DFT results

Crystal, Space group, System, Functional, Remark, Result
Ag3F2, P63/mmc, (10-10) face, RPBE, relaxed again to an a axis 7% longer than its try's, adsorption energy of CO by RPBE -0.53 eV
NaAlSi2N4, Pc, -, r²SCAN+rVV10, -, bulk modulus 197 GPa